{"compound": "tetragonal Cu2AlBS4", "space_group": "I-4", "method": "r2SCAN meta-GGA", "Cu-projected mean phonon frequency [cm-1]": 123, "Al-projected mean phonon frequency [cm-1]": 331, "B-projected mean phonon frequency [cm-1]": 560, "S-projected mean phonon frequency [cm-1]": 307}